Simulation summary

Hf4CN3 (space group P4/mmm) by DFT (LDA) → mean atomic volume 11.3 A^3/atom
PbCdSn2Sb4 (space group I-4), +1.6% biaxial strain in the (001) plane by hybrid DFT (HSE06) → N(E) within ~0.2 eV of E_F 0.164 states/eV per atom, ΔE vs. the undeformed cell 2.050 meV atom⁻¹, average in-plane stress (tensile positive) 0.536 GPa
CuHfSi2 (space group P4/nmm) by r2SCAN+SOC → enthalpy of formation -0.47 eV per atom
ScCoNiB2 (space group I-4m2) by WC → enthalpy of formation -0.66 eV per atom
Al2NiS4 (space group C2/m), in the NiGa2S4 lattice by HSE12 → net magnetic moment μ 0.00 Bohr magnetons per atom
PtZrHf2Se7Te (space group Pm) by PET-OMAD-S (machine-learned potential) (remark: doubtful: it includes the strain energy of another functional's geometry) → enthalpy of formation -0.99 eV per atom
Fe2SrPAs (space group I4mm) by hybrid DFT (HSE06) → mean atomic volume 16.7 A^3/atom
ZnIr2V (space group P4/mmm) by hybrid DFT (HSE06) → N(E) within ~0.2 eV of E_F 0.477 states/eV per atom, mean Fermi speed 6.146 10⁵ m/s
ordered Co2Ge0.5Si0.5 (space group P4/mmm) by PBEsol+DMFT → calculated band gap 0.00 eV
AlLiK2H6 (space group Fm-3m), (001) biaxial strain, ε = -0.8% by r2SCAN+D3(BJ)-ATM (remark: without LO-TO splitting) → highest-frequency Γ mode without LO–TO splitting 1546 cm-1
fluorite-type Al2Pt by hybrid DFT (HSE06) (remark: without LO-TO splitting) → highest-frequency Γ mode without LO–TO splitting 296 cm-1
SrBaAsI (space group R3m), (11-20) biaxial strain, ε = +1.6% by vdW-DF2 → mean atomic volume 42.6 A^3/atom
RhW4 (space group I4/mmm) by BEEF-vdW → mean atomic volume 16.0 A^3/atom
Mg3Zn2O5 (space group R-3m), +0.8% biaxial strain in the (0001) plane by PET-OMAD-S (machine-learned potential) → mean atomic volume 9.6 A^3/atom
InCd2CuS4 (space group I-42m) by SevenNet-0 (machine-learned potential) → Voigt–Reuss–Hill shear modulus 16.87 GPa, Young's modulus E in the Hill approximation 45.80 GPa, C11 65.05 GPa, C12 46.76 GPa, C13 46.97 GPa, C33 70.19 GPa
NbLaSr2O6 (space group R-3) by B3LYP+SOC → calculated E_g^dir 5.369 eV